| compound | case | theory | remark | result |
|---|---|---|---|---|
| gaseous Hf(OOSi(OSiH3)3)CpCl2 | - | ωB97X-D3(BJ) | - | dipole moment 3.44 D |
| gaseous Au(CNtBu)(CF3) (CF3 has SMILES F[C-](F)F) | from the crystal with space group P21/c, 8 formula units per primitive cell, an ordered model of a disordered crystal | rev-vdW-DF2 | - | dipole moment 11.81 D; mean Au-C bond length 2.012 Å |
| gaseous Ru(NH2)Cp | - | ωB97X-D3(BJ) | - | dipole moment 0.41 D |
| gaseous Ru(CO)4(NH3) | name: amminetetracarbonylruthenium | ωB97M-V without VV10//ωB97X-D3(BJ) | - | dipole moment 5.22 D |
| gaseous Hf(Si(OH)3)I3 | - | ωB97X-D3(BJ) | - | dipole moment 3.55 D |
| an isolated pair of neutral C and Co atoms | lowest electronic state found, positive if the Co end is positive | scalar-relativistic r²SCAN | - | dipole moment (0.1 Å apart) -0.18 D; dipole moment (0.125 Å apart) -0.01 D; dipole moment (0.15 Å apart) 0.24 D; dipole moment (0.2 Å apart) 0.57 D; dipole moment (0.25 Å apart) -1.71 D; dipole moment (0.3 Å apart) -2.07 D |
| gaseous Si(OH)3(OEt) | name: ethoxytrihydroxysilane | ωB97M-V without VV10//ωB97X-D3(BJ) | - | dipole moment 0.38 D |
| gaseous MnBr | name: manganese monobromide | ωB97M-V without VV10//ωB97X-D3(BJ) | - | dipole moment 2.95 D |
| gaseous Mo(C4H6) | name: (butadiene)molybdenum | ωB97M-V without VV10//ωB97X-D3(BJ) | a ground state's spin is unsure | dipole moment 3.46 D |
| gaseous Ru(C4H6)(CO)3 | name: (butadiene)tricarbonylruthenium | ωB97M-V without VV10//ωB97X-D3(BJ) | - | dipole moment 1.88 D |
| gaseous Cu(hfac)2(thf) | hfac: hexafluoroacetylacetonato, thf: tetrahydrofuran | PBE0-D3(BJ) | - | dipole moment 3.11 D; HOMO energy -7.79 eV; computed HOMO-LUMO gap 4.80 eV; zero-point energy 667.8 kJ/mol; standard entropy at 298 K 844 J/(mol K); harmonic wavenumber of the strongest infrared band 1203 cm-1 |
| single gas-phase pair of neutral C and V atoms | lowest-energy state found, μ > 0 for V(δ+) polarity | scalar-relativistic r²SCAN | - | dipole moment (0.1 Å apart) 2.13 D; dipole moment (0.125 Å apart) 3.75 D; dipole moment (0.15 Å apart) 3.64 D; dipole moment (0.2 Å apart) 3.27 D; dipole moment (0.25 Å apart) 2.83 D; dipole moment (0.3 Å apart) 2.28 D |
| gaseous Sn(C7H11N2)2 (C7H11N2 has SMILES CN(C)Cc1ccc[n-]1) | from the crystal with space group P21/c, 4 formula units per primitive cell | rev-vdW-DF2 | - | dipole moment 2.52 D; mean Sn-N bond length 2.388 Å |
| gaseous MoCl(OH) | name: chloro(hydroxo)molybdenum | ωB97M-V without VV10//ωB97X-D3(BJ) | - | dipole moment 2.66 D |
| gaseous IrH(CO)3 | - | ωB97X-D3(BJ) | - | dipole moment 0.53 D |
| gaseous PtCl2(tmeda) | tmeda: tetramethylethylenediamine | PBE0-D3(BJ) | - | dipole moment 11.23 D; HOMO energy -6.10 eV; computed HOMO-LUMO gap 5.39 eV; zero-point energy 607.3 kJ/mol; standard entropy at 298 K 484 J/(mol K); harmonic wavenumber of the strongest infrared band 3026 cm-1 |
| gaseous BH2I | - | PBE0-D3(BJ) | - | dipole moment 0.41 D; HOMO energy -7.59 eV; computed HOMO-LUMO gap 5.37 eV; zero-point energy 52.8 kJ/mol; standard entropy at 298 K 254 J/(mol K); harmonic wavenumber of the strongest infrared band 1163 cm-1 |
| gaseous BH2(iPr) | name: isopropylborane | ωB97M-V without VV10//ωB97X-D3(BJ) | - | dipole moment 0.61 D |
| gaseous Pd(PMe3)4 | - | PBE0-D3(BJ) | - | dipole moment 0.00 D; HOMO energy -4.55 eV; computed HOMO-LUMO gap 4.22 eV; zero-point energy 1195.5 kJ/mol; standard entropy at 298 K 802 J/(mol K); harmonic wavenumber of the strongest infrared band 946 cm-1 |
| gaseous Ru(MeCp)H | name: hydrido(methylcyclopentadienyl)ruthenium | ωB97M-V without VV10//ωB97X-D3(BJ) | - | dipole moment 2.34 D |
| single gas-phase pair of neutral K and W atoms | lowest-energy state found, μ > 0 for W(δ+) polarity | scalar-relativistic r²SCAN | - | dipole moment (0.3 Å apart) -0.97 D; dipole moment (0.35 Å apart) -2.70 D; dipole moment (0.4 Å apart) -1.80 D; dipole moment (0.45 Å apart) -1.89 D; dipole moment (0.5 Å apart) -1.99 D; dipole moment (0.6 Å apart) -1.70 D |
| single gas-phase pair of neutral B and O atoms | lowest-energy state found, μ > 0 for O(δ+) polarity | scalar-relativistic r²SCAN | - | dipole moment (0.05 Å apart) 0.03 D; dipole moment (0.07 Å apart) 0.29 D; dipole moment (0.1 Å apart) 1.69 D; dipole moment (0.125 Å apart) 1.41 D; dipole moment (0.15 Å apart) 0.41 D; dipole moment (0.2 Å apart) -0.76 D |
| gaseous AlI3 | - | PBE0-D3(BJ) | - | dipole moment 0.00 D; HOMO energy -7.75 eV; computed HOMO-LUMO gap 5.80 eV; zero-point energy 7.8 kJ/mol; standard entropy at 298 K 366 J/(mol K); harmonic wavenumber of the strongest infrared band 433 cm-1 |
| gaseous cyclo[C(CH3)(SiCl3)CHCHCHCH] | - | PBE0-D3(BJ) | - | dipole moment 2.07 D; HOMO energy -6.84 eV; computed HOMO-LUMO gap 5.60 eV; zero-point energy 309.0 kJ/mol; standard entropy at 298 K 436 J/(mol K) |
| gaseous Zr(C5H15N2Si)3Cl (C5H15N2Si has SMILES CN(C)[N-][Si](C)(C)C) | from the crystal with space group P21/c, 4 formula units per primitive cell | rev-vdW-DF2 | - | dipole moment 7.12 D; mean Zr-Cl bond length 2.474 Å; mean Zr-N bond length 2.218 Å |
| gaseous W(NtBu)2Me2 | - | PBE0-D3(BJ) | - | dipole moment 0.73 D; HOMO energy -6.74 eV; computed HOMO-LUMO gap 5.53 eV; zero-point energy 850.5 kJ/mol; standard entropy at 298 K 588 J/(mol K); harmonic wavenumber of the strongest infrared band 1306 cm-1 |
| gaseous AlF3 | name: aluminium trifluoride | ωB97M-V without VV10//ωB97X-D3(BJ) | - | dipole moment 0.01 D |
| gaseous Rh(acac)3 | acac: acetylacetonate | ωB97X-D3(BJ) | - | dipole moment 0.01 D |
| gaseous TiCpBr3 | name: tribromo(cyclopentadienyl)titanium | ωB97M-V without VV10//ωB97X-D3(BJ) | - | dipole moment 4.61 D |
| gaseous SiI(NMe2) | name: (dimethylamido)iodosilicon | ωB97M-V without VV10//ωB97X-D3(BJ) | - | dipole moment 3.42 D |
| gaseous NbF2 | - | PBE0-D3(BJ) | - | dipole moment 0.55 D; HOMO energy -6.04 eV; computed HOMO-LUMO gap 3.86 eV; zero-point energy 8.4 kJ/mol; standard entropy at 298 K 285 J/(mol K); harmonic wavenumber of the strongest infrared band 680 cm-1 |
| gaseous SnFCl3 | - | PBE0-D3(BJ) | - | dipole moment 1.15 D; HOMO energy -9.95 eV; computed HOMO-LUMO gap 6.73 eV; zero-point energy 14.8 kJ/mol; standard entropy at 298 K 366 J/(mol K); harmonic wavenumber of the strongest infrared band 412 cm-1 |